Calculated properties

crystal  space group  method  result
monoclinic NaH₅P₂O₆  #9  r2SCAN meta-GGA  zz component of the Na electric-field-gradient tensor in its principal axis system 0.31 ×10²¹ V/m²; electric field gradient asymmetry η at the sodium nucleus 0.02; absolute value of the nuclear quadrupole coupling constant of sodium 0.790 MHz; Na NQR frequency ν_NQR (highest line) 0.395 MHz
monoclinic C₃₂H₂₈CaO₁₄PbS₄  #12  r2SCAN+rVV10  zz component of the Ca electric-field-gradient tensor in its principal axis system -1.66 ×10²¹ V/m²; electric field gradient asymmetry η at the calcium nucleus 0.62; absolute value of the nuclear quadrupole coupling constant of calcium 1.64 MHz; Ca NQR frequency ν_NQR (highest line) 0.337 MHz; zz component of the Pb electric-field-gradient tensor in its principal axis system 19.3 ×10²¹ V/m²; electric field gradient asymmetry η at the lead nucleus 0.42
hexagonal Ca₂Mg₆Zn₃  #189  r2SCAN meta-GGA  zz component of the Ca electric-field-gradient tensor in its principal axis system -0.11 ×10²¹ V/m²; electric field gradient asymmetry η at the calcium nucleus 0.00; absolute value of the nuclear quadrupole coupling constant of calcium 0.110 MHz; Ca NQR frequency ν_NQR (highest line) 0.024 MHz; zz component of the Zn electric-field-gradient tensor in its principal axis system 1.28 ×10²¹ V/m²; electric field gradient asymmetry η at the zinc nucleus 0.46
orthorhombic Cu₂NiO₃  #59  r2SCAN+U  zz component of the Cu electric-field-gradient tensor in its principal axis system -7.79 ×10²¹ V/m²; electric field gradient asymmetry η at the copper nucleus 0.28; absolute value of the nuclear quadrupole coupling constant of copper 41.4 MHz; Cu NQR frequency ν_NQR (highest line) 21.0 MHz; zz component of the Ni electric-field-gradient tensor in its principal axis system -4.02 ×10²¹ V/m²; electric field gradient asymmetry η at the nickel nucleus 0.14